Computed values

| Formula | Space group | Case | Theory | Remark | Result |
|---|---|---|---|---|---|
| polar orthorhombic (Pca21) HfO2 with Mg on 3.12% of the cation sites and compensating vacancies on 1.56% of the O sites | - | (111) film at -1% biaxial strain, one quasi-random Hf31MgO63 cell, single domain, axis 1 the long one and 3 along the polarization as counted from fluorite | r2SCAN meta-GGA | not checked against measurements | elastic stiffness constant C44 92 GPa; elastic stiffness constant C55 90 GPa; elastic stiffness constant C66 130 GPa |
| gallium phosphide | - | Mgᵢ migration, path: the lowest for long-range travel, charge +2 | HSE06 hybrid DFT | not checked against measurements | Em 1.05 eV; volume of migration, defined as +∂Em/∂p 2.9 Å^3; biaxial strain sensitivity of the activation energy for migration, (001) plane, tension positive -18 meV/%; smallest signed change in migration barrier per unit tensile strain over all orientations, uniaxial stress along [110] -30 meV/%; max. dE_m/dε over orientations (uniaxial stress ∥ [110], tensile ε > 0) 12 meV/% |
| a-In₂O₃ | - | O atom (bonded to 3 In at 2.10 to 2.13 Å), defect-free quenched configuration #4 | HSE06 on r2SCAN geometries | such values missed their lab check; a learned potential made the glass | ¹⁷O C_Q 5.15 MHz |
| HfSiO4 on Si(001) | - | Si atom (bonded to 3 Si at 2.35 to 2.39 Å; 0.0 Å from the defect's centre; 0.3 Å into the Si from the interface) at a Si dangling bond (backed by three Si) (charge -1; 0.3 Å into the Si from the interface) in a stack | r2SCAN ΔSCF on HSE06 geometries | atoms' shifts narrowly missed their lab check; one small model of the interface; the frozen core made Si's shifts 12% too large in test molecules | Si 2p binding energy minus its mean over interior atoms of the silicon without the defect -1.38 eV |
| SiO₂ on (111)-oriented Si | - | O atom (bonded to 2 Si at 1.61 to 1.64 Å with an angle of 151°; 4.1 Å from the defect's centre; 0.9 Å into the amorphous SiO2 from the interface) at a Si dangling bond (backed by three Si, a centre of the Pb family) (charge +1; 1.2 Å into the Si from the interface) in a stack | HSE06 ΔSCF | atoms' shifts narrowly missed their lab check; one small model of the interface | O 1s BE shift vs. the same atom without the defect 0.34 eV |
| the reaction Al(N(CH3)2)2* + CuI* → Al(N(CH3)2)2I* + Cu* on Al-terminated θ-CuAl2(001) | - | - | harmonic transition-state theory on rev-vdW-DF2 | this method missed its lab check on barriers | lg(kf/s⁻¹) at 200 °C, site-normalised, unit coverages 6.3; lg(kf/s⁻¹) at 300 °C, site-normalised, unit coverages 7.3; lg(kf/s⁻¹) at 400 °C, site-normalised, unit coverages 8.0 |
| underdense amorphous InGaZnO₄ of density 5.53 g/cm³ | - | Zn atom (bonded to 5 O; to 4 O without the defect; 2.89 Å from the defect) at interstitial H (charge +1; as a hydroxyl; nearest metals Zn at 2.5 Å, In at 2.6 Å, Zn at 2.6 Å, Ga at 2.7 Å and Zn at 2.9 Å) | r2SCAN meta-GGA | such values missed their lab check; a learned potential made the glass; the structure isn't a minimum in HSE06; includes a lasting rearrangement of the glass; the sign means little, as η is near 1 | C_Q (e²qQ/h) of ⁶⁷Zn -19.6 MHz; electric field gradient asymmetry parameter 0.91 |
| amorphous InGaO_x (In/Ga = 3/1) | - | Ga atom (neighbours O at 1.82, 1.84 and 1.84 Å; nearest metal Ga at 2.90 Å; 1.74 Å from the defect) with the most spin in its sphere at an O vacancy (charge +1; the missing O was bonded to 1 In and 2 Ga; nearest metals Ga at 1.7 Å, In at 2.1 Å, Ga at 2.1 Å, Ga at 3.2 Å and In at 3.2 Å) | HSE06 on r2SCAN geometries | not checked against measurements; a learned potential made the glass; this method's Ga and In couplings were 30 to 70% too small in two measured radicals; the isotropic part lacks core polarization; this form is never the stable one in HSE06 | ⁶⁹Ga Fermi-contact hyperfine constant 1474 MHz; smallest-magnitude principal value of the ⁶⁹Ga hyperfine tensor 1405 MHz; intermediate-magnitude principal value of the ⁶⁹Ga hyperfine tensor 1406 MHz; largest-magnitude principal component of the gallium-69 hyperfine interaction 1612 MHz |
| hydroxylated β-Ga2O3(010), with 5.8 terminal OH and 5.8 bridging OH per nm², after replacing 5.8 OH per nm² by Cl | - | 1.37 nm² cell | r2SCAN+rVV10 | - | change in the vacuum level from the unmodified surface, with potentials aligned deep in the slab 1.36 eV |
| AlN(0001) with 3/4 ML NH₂ and 1/4 ML NH₃ on the top-layer Al atoms | - | reaction Mo(MeCp)(CO)2(NO) → Mo(MeCp)(CO)(NO)* + CO (Mo(MeCp)(CO)2(NO) = dicarbonyl(methylcyclopentadienyl)(nitrosyl)molybdenum), 1.00 nm² surface unit cell, gas-phase pressure of 10 Pa | transition-state theory on ωB97M-V//r2SCAN+rVV10 | not checked against measurements; the polar slab has an unscreened field | Ea,des of the gaseous product at 250 °C (Arrhenius) 0.11 eV; log10 k_des (k_des in s⁻¹) for the gaseous product at 250 °C 12.6 |
| the gas-phase ion-pair formation e⁻ + C2F5COF → CF3CF2CO⁺ + F⁻ + e⁻ | - | parent molecule: pentafluoropropionyl fluoride | r2SCAN-D4//ωB97X-D3(BJ) | not checked against measurements | minimum energy thermochemically required for the reaction at 0 K 10.40 eV |
| oxygen interstitial defect in a-In-Zn-O, In/Zn = 1/3 | - | where at net charge 0 the defect is a peroxide dumbbell, its two O ends bound to Zn at 1.98/2.04/2.42 Å and 1.98/2.04 Å respectively | DD-PBE0 | a learned potential made the glass; not checked against measurements, and a related check on crystals missed; a single hole may be bound too weakly; one site in one model | effective electron–electron correlation energy U -1.56 eV |
| aqueous C₅H₈NO₄⁻ ion | - | singlet, protonated at amine N; ligand, in any protonation state: L-glutamate | B3LYP-D4/C-PCM with 12 explicit outer waters | - | average number of H-bonds donated to outer-shell waters 2; average number of hydrogen bonds accepted from outer-sphere water molecules 7.7 |
| F in place of O at the 180° domain wall on (010) in polar orthorhombic (Pca21) Hf0.5Zr0.5O2 | - | with the tetragonal pattern kept and the polar layers in register, cations ordered in planes that alternate along c, charge +1, defect at (0.25, 0.75, 0.25) of the non-polar parent's cell, 3-fold O site, one defect per 53 Å² of wall, wall moving with oxygen staying in its cation tetrahedron | r2SCAN on r2SCAN+rVV10 geometries | not checked against measurements; uncorrected for its images' field, which can attract the wall | Eb (wall step through the defect, easier direction) 0.200 eV; domain-wall step barrier through the defect, harder direction 0.221 eV; overall activation energy for the domain wall to cross the defect, easier direction 0.218 eV; highest overall energy barrier for domain-wall motion past the defect in the harder direction 0.224 eV |
| single Mo adatom on one layer of pseudomorphic Pd on Cu(111) | - | - | RPBE | the same calculation in r2SCAN+rVV10 missed its lab check on metal adatoms; the adatom is metastable, as it's lower once it enters or rearranges the surface; the adatom is partly embedded, or the surface buckles under it; functionals disagree on its spin; the added element's arrangement is assumed | Eb of the adatom relative to the free atom (negative = bound) -2.448 eV |
| (110) Mo₃Al surface | Pm3̄n, #223 | outer planes as cut: Mo2/Mo2/Mo2/Al2 at depths of 0.0/0.9/1.8/2.6 Å | r2SCAN+rVV10//rev-vdW-DF2 | not checked against measurements | surface formation energy (at mid-range chemical potentials) 3.93 J/m² |